First-principles data

orthorhombic Li₂H₄O₂BrI (space group Pmm2, No. 25), +1% uniaxial strain along [001], other dimensions held
functional: r²SCAN
energy difference ΔE with respect to the unstrained lattice: 0.179 meV/atom
uniaxial normal stress (compression negative): 0.397 GPa

rhombohedral ordered ZnS₀.₄Se₀.₄Te₀.₂ (space group R3m, No. 160), -1.5% biaxial strain in the (10-10) plane
functional: r²SCAN
energy difference ΔE with respect to the unstrained lattice: 3.875 meV/atom
average of the two in-plane principal stresses (tension taken as positive): -1.858 GPa

AgCuHgSnS4 (space group I-4), +0.5% biaxial strain in the (100) plane
functional: MACE-MPA-0 (machine-learned potential)
energy difference ΔE with respect to the unstrained lattice: 0.144 meV/atom
average of the two in-plane principal stresses (tension taken as positive): 0.196 GPa

orthorhombic HfSnO₄ (space group Cmmm, No. 65), -0.75% biaxial strain in the (100) plane
functional: PET-MAD-S 1.6 (machine-learned potential)
energy difference ΔE with respect to the unstrained lattice: 2.429 meV/atom
average of the two in-plane principal stresses (tension taken as positive): -4.228 GPa

cubic aluminium phosphide, +2% uniaxial strain along [110]
functional: GFN1-xTB (tight binding)
energy difference ΔE with respect to the unstrained lattice: 2.432 meV/atom
uniaxial normal stress (compression negative): 1.803 GPa

cubic Zn₆TiO₈ (space group Fm3̄m, No. 225), +1.5% uniaxial strain along [111], other dimensions held
functional: rigid-ion Morse (force field)
energy difference ΔE with respect to the unstrained lattice: 2.021 meV/atom
uniaxial normal stress (compression negative): 4.293 GPa

In5GaP5As (space group P3m1), -2% biaxial strain in the (11-20) plane
functional: GGA-PBEsol
energy difference ΔE with respect to the unstrained lattice: 8.246 meV/atom
average of the two in-plane principal stresses (tension taken as positive): -2.671 GPa

monoclinic ScAgSSe (space group Cm, No. 8), -3% biaxial strain in the (010) plane
functional: GGA-PBEsol
energy difference ΔE with respect to the unstrained lattice: 14.52 meV/atom
average of the two in-plane principal stresses (tension taken as positive): -3.993 GPa

rhombohedral Cs₃Au₃P₂ (space group R3̄m, No. 166), +0.75% uniaxial strain along [11-20]
functional: r²SCAN
energy difference ΔE with respect to the unstrained lattice: 0.087 meV/atom
uniaxial normal stress (compression negative): 0.112 GPa

γ-indium monoselenide, -1% uniaxial strain along [1-100]
functional: rVV10
energy difference ΔE with respect to the unstrained lattice: 0.473 meV/atom
uniaxial normal stress (compression negative): -0.493 GPa

beta-tellurium trioxide, -0.8% biaxial strain in the (10-10) plane
functional: PET-MAD-S 1.6 (machine-learned potential)
energy difference ΔE with respect to the unstrained lattice: 1.352 meV/atom
average of the two in-plane principal stresses (tension taken as positive): -2.368 GPa

hexagonal mercury oxide, +2.4% uniaxial strain along [0001], other dimensions held
functional: DFT-LDA
energy difference ΔE with respect to the unstrained lattice: 2.013 meV/atom
uniaxial normal stress (compression negative): 1.789 GPa

monoclinic LuScAu₂O₆ (space group P2/m, No. 10), +4.5% biaxial strain in the (100) plane
functional: PET-MAD-S 1.6 (machine-learned potential)
energy difference ΔE with respect to the unstrained lattice: 54.09 meV/atom
average of the two in-plane principal stresses (tension taken as positive): 13.47 GPa

rock-salt barium monoxide, +1% biaxial strain in the (001) plane
functional: GGA-PBEsol
energy difference ΔE with respect to the unstrained lattice: 1.754 meV/atom
average of the two in-plane principal stresses (tension taken as positive): 1.421 GPa

rhombohedral Al₂NP (space group R3m, No. 160), -4.5% biaxial strain in the (0001) plane
functional: GGA-PBEsol
energy difference ΔE with respect to the unstrained lattice: 36.57 meV/atom
average of the two in-plane principal stresses (tension taken as positive): -8.791 GPa

orthorhombic Rb₂TeS₂ (space group Cmc2₁, No. 36), +3% biaxial strain in the (001) plane
functional: GGA-PBEsol
energy difference ΔE with respect to the unstrained lattice: 6.984 meV/atom
average of the two in-plane principal stresses (tension taken as positive): 1.134 GPa

tetragonal nickel germanide (NiGe) (space group P4/nmm, No. 129), -4.5% biaxial strain in the (110) plane, other dimensions held
functional: PET-MAD-S 1.6 (machine-learned potential)
energy difference ΔE with respect to the unstrained lattice: 73.91 meV/atom
average of the two in-plane principal stresses (tension taken as positive): -23.30 GPa

monoclinic Ba₄PI₄Br (space group C2/m, No. 12), -0.8% biaxial strain in the (100) plane
functional: r²SCAN
energy difference ΔE with respect to the unstrained lattice: 0.798 meV/atom
average of the two in-plane principal stresses (tension taken as positive): -0.349 GPa

YPb2SbO6 (space group C2/m), +1.5% shear strain between [001] and [010]
functional: DFT-LDA
energy difference ΔE with respect to the unstrained lattice: 0.593 meV/atom
shear stress: 0.898 GPa

orthorhombic ZrPd₃Au₂ (space group Cmmm, No. 65), +1% biaxial strain in the (001) plane
functional: MACE-MPA-0 (machine-learned potential)
energy difference ΔE with respect to the unstrained lattice: 1.746 meV/atom
average of the two in-plane principal stresses (tension taken as positive): 1.610 GPa

monoclinic tellurium dioxide (TeO₂) (space group C2, No. 5), +3% biaxial strain in the (100) plane
functional: GGA-PBEsol
remark: doubtful: it relaxed to a cell whose proportions differ from the given one's by over 8%
energy difference ΔE with respect to the unstrained lattice: 5.459 meV/atom
average of the two in-plane principal stresses (tension taken as positive): 1.849 GPa

trigonal Ba₂SrAs₂ (space group P3̄m1, No. 164), -0.75% biaxial strain in the (0001) plane
functional: r²SCAN
energy difference ΔE with respect to the unstrained lattice: 0.707 meV/atom
average of the two in-plane principal stresses (tension taken as positive): -0.400 GPa

hexagonal YTeH (space group P6̄m2, No. 187), -1.2% uniaxial strain along [0001]
functional: GGA-PBEsol
energy difference ΔE with respect to the unstrained lattice: 1.201 meV/atom
uniaxial normal stress (compression negative): -1.653 GPa

rhombohedral zinc(II) sulfide (ZnS) (space group R3m, No. 160), +4.5% biaxial strain in the (0001) plane, other dimensions held
functional: r²SCAN+D3(BJ)-ATM
energy difference ΔE with respect to the unstrained lattice: 42.83 meV/atom
average of the two in-plane principal stresses (tension taken as positive): 7.126 GPa

trigonal ordered Ga₀.₇₅Al₀.₂₅P₀.₅As₀.₅ (space group P3m1, No. 156), +2.4% uniaxial strain along [1-100], other dimensions held
functional: GFN1-xTB (tight binding)
energy difference ΔE with respect to the unstrained lattice: 4.439 meV/atom
uniaxial normal stress (compression negative): 2.570 GPa

2H-tungsten disulphide, +2.25% shear strain between [11-20] and [0001]
functional: rev-vdW-DF2
energy difference ΔE with respect to the unstrained lattice: 0.461 meV/atom
shear stress: 0.355 GPa

rhombohedral BiAlO₃ (space group R3c, No. 161), +2.4% biaxial strain in the (11-20) plane
functional: MACE-MPA-0+D3(BJ) (machine-learned potential)
energy difference ΔE with respect to the unstrained lattice: 9.667 meV/atom
average of the two in-plane principal stresses (tension taken as positive): 5.517 GPa

zinc-blende GaAs (space group F-43m), +1.2% uniaxial strain along [111]
functional: SG4
energy difference ΔE with respect to the unstrained lattice: 1.208 meV/atom
uniaxial normal stress (compression negative): 1.536 GPa

trigonal Sr₂CaO₃ (space group P3̄m1, No. 164), +1% biaxial strain in the (0001) plane
functional: r²SCAN
energy difference ΔE with respect to the unstrained lattice: 1.780 meV/atom
average of the two in-plane principal stresses (tension taken as positive): 1.949 GPa

rhombohedral AuIrS₂ (space group R3̄m, No. 166), +2% uniaxial strain along [0001], other dimensions held
functional: GGA-PBEsol
energy difference ΔE with respect to the unstrained lattice: 7.522 meV/atom
uniaxial normal stress (compression negative): 6.315 GPa

Zr6PtSb2 (space group P-62m), +3.6% biaxial strain in the (11-20) plane, other dimensions held
functional: SevenNet-l3i5 (machine-learned potential)
energy difference ΔE with respect to the unstrained lattice: 37.85 meV/atom
average of the two in-plane principal stresses (tension taken as positive): 6.975 GPa

rhombohedral CaNiF₆ (space group R3̄, No. 148), +4.5% uniaxial strain along [1-100]
functional: r²SCAN+rVV10
energy difference ΔE with respect to the unstrained lattice: 1.789 meV/atom
uniaxial normal stress (compression negative): 1.035 GPa